Simulation summary

formula  case  functional  remark  EB for H relative to H_i 5.8 Å into Al0.25Ga0.75N (EF at Al0.25Ga0.75N VBM, EB > 0 bound) [eV]  ΔEb (positive if bound) with respect to H_i 5.8 Å deep in the Al0.25Ga0.75N, EF at midgap(Al0.25Ga0.75N) [eV]  H trapping energy relative to the H interstitial 5.8 Å into Al0.25Ga0.75N (positive = bound), EF = EC of Al0.25Ga0.75N [eV]
interfacial N dangling bond backed by two Ga and one Al, with H added, in Si3N4 on the polar faces of Al0.25Ga0.75N  1.1 Å into the Al0.25Ga0.75N from interface 2, the N face, (000-1), of Al0.25Ga0.75N against Si3N4  r²SCAN  one site in one model; a lower structure may be missing; not checked against measurements  1.37  2.39  1.87